DFT results

When a substitutional Pb impurity at the Ga site in GaIn3NAs3 [P1, triclinic] (substituted fraction x = 1/4) is calculated with GGA-PBEsol, the energy of substitution is 1.25 eV.
We ran PET-OMAD-S (machine-learned potential) on a substitutional Sb impurity at the Al site in Al2MgO4 [I4_1/amd, tetragonal] (substituted fraction x = 1/8) and found that its energy of substitution is 7.08 eV.
We ran r²SCAN on Co substituting for S in GaS [R-3m] (1 in 14) (remark: doubtful: it includes the strain energy of another functional's geometry) and found that its energy of substitution is 4.61 eV.
When Cr substituting for Cu (site 1 of 2) in kesterite Cu2ZnSnSe4 [I-4] (1 in 8) is calculated with r²SCAN, the energy of substitution is 0.25 eV.
We ran r2SCAN+rVV10 on a substitutional Ag impurity at the Rh site in RhIrHfSc [F-43m, cubic] (substituted fraction x = 1/8) and found that its energy of substitution is 1.74 eV.
When Ag substituting for Mo in TiWMo2Si8 [P4/mmm] (1 in 8) is calculated with GGA-PBEsol, the energy of substitution is 3.94 eV.
We ran rev-vdW-DF2 on a substitutional Ga impurity at the Cd site in chalcopyrite SnCdAs2 [I-42d, tetragonal] (substituted fraction x = 1/8) (remark: doubtful) and found that its energy of substitution is -0.07 eV.
We ran HSE on a substitutional Ag impurity at the Cd site (site 3 of 3) in Cd5Rb2As4 [Cmcm, orthorhombic] (substituted fraction x = 1/20) and found that its energy of substitution is 1.01 eV.
We ran HSE on a substitutional Cd impurity at the Al site (next to 6 Al, 3 Co, 4 Rh and 1 Ru) in Al5Co2Rh2Ru [Cm, monoclinic] (substituted fraction x = 1/15) and found that its energy of substitution is 2.93 eV.
We ran GGA-PBEsol on a substitutional P impurity at the N site in TiZnN2 [I-42d, tetragonal] (substituted fraction x = 1/16) and found that its energy of substitution is 2.09 eV.
We ran GGA-PBEsol on a substitutional Bi impurity at the Sb site (next to 1 Al and 3 In) in AlIn5As4Sb2 [P1, triclinic] (substituted fraction x = 1/4) and found that its energy of substitution is 0.42 eV.
When Ge substituting for Al in Sr2CaPt7Al2 [C2/m] (1 in 6) is calculated with HSE, the energy of substitution is 0.91 eV.
We ran GGA-PBEsol on a substitutional Te impurity at the As site (next to 1 Ga and 3 In) in AlGaIn2As4 [Pm, monoclinic] (substituted fraction x = 1/16) and found that its energy of substitution is 0.60 eV.
When Lu substituting for Y (15-fold site) in Y5Si3 [P63/mcm] (1 in 20) is calculated with HSE, the energy of substitution is 0.13 eV.
We ran DFT-LDA on a substitutional Al impurity at the Mg site in Ga2Mg [I4/mmm, tetragonal] (substituted fraction x = 1/9) (remark: doubtful: it includes the strain energy of another functional's geometry) and found that its energy of substitution is 0.35 eV.
We ran rVV10 on Te substituting for Zr in ZrS3 [P21/m] (1 in 8) and found that its energy of substitution is 5.92 eV.
We ran GGA-PBEsol on a substitutional Zn impurity at the Pt site (next to 8 Al, 2 Cu and 1 Pt) in Al6CuNiPt2 [Cm, monoclinic] (substituted fraction x = 1/6) (remark: doubtful) and found that its energy of substitution is 2.75 eV.
When a substitutional Er impurity at the Ir site in CoSb2-type IrN2 (substituted fraction x = 1/12) is calculated with SevenNet-0 (machine-learned potential), the energy of substitution is -4.42 eV.
We ran GGA-PBEsol on a substitutional Au impurity at the Hg site in HgS [P4_2/mnm, tetragonal] (substituted fraction x = 1/16) and found that its energy of substitution is 1.18 eV.
When a substitutional In impurity at the Si site in wurtz-stannite FeCu2SiS4 (substituted fraction x = 1/4) is calculated with r2SCAN+rVV10, the energy of substitution is 0.62 eV.
We ran r²SCAN on a substitutional Re impurity at the Ti site in TiO2-II [Pbcn, orthorhombic] (substituted fraction x = 1/8) and found that its energy of substitution is 5.70 eV.
When S substituting for As (site 2 of 2) in Ba2GeAs2 [P21/c] (1 in 16) is calculated with r²SCAN (remark: doubtful: a missing or small moment may come from starting with too little spin, or none), the energy of substitution is -0.73 eV.
We ran HSE on a substitutional Cd impurity at the Ag site (site 1 of 3) in CuAg2 [P-3m1, trigonal] (substituted fraction x = 1/24) and found that its energy of substitution is -0.28 eV.
We ran DFT-LDA on C substituting for B in FeNiB [Pnma] (1 in 8) (remark: doubtful: it includes the strain energy of another functional's geometry) and found that its energy of substitution is 1.61 eV.